Fe2Pt in Cmmm by r²SCAN -> lowest zone-center optical phonon frequency (negative if imaginary) 87.60 cm-1
Heusler TiPd2Sn in Fm-3m by PBEsol+D3(BJ)-ATM -> lowest zone-center optical phonon frequency (negative if imaginary) 98.99 cm-1
cubic AlCuIrPd in F-43m, +1% uniaxial strain along [110] by GGA-PBEsol -> lowest zone-center optical phonon frequency (negative if imaginary) 150.1 cm-1
rhombohedral BaCu3Si in R3m by HSE -> lowest zone-center optical phonon frequency (negative if imaginary) 35.74 cm-1
tetragonal Mg3RuSc2 in P4/mmm by PET-OMat-S (machine-learned potential) -> lowest zone-center optical phonon frequency (negative if imaginary) 97.26 cm-1
orthorhombic HfO3Sr in Cmcm, +2% biaxial strain in the (001) plane by GGA-PBEsol -> lowest zone-center optical phonon frequency (negative if imaginary) -75.79 cm-1, average high-frequency dielectric constant 4.476, zero-frequency electronic refractive index (directional average) 2.116
rhombohedral BaPdZn2 in R-3m, +3.6% biaxial strain in the (0001) plane by GGA-PBEsol -> lowest zone-center optical phonon frequency (negative if imaginary) 49.08 cm-1
cubic CaCdNaP in F-43m by GGA-PBEsol -> lowest zone-center optical phonon frequency (negative if imaginary) 82.57 cm-1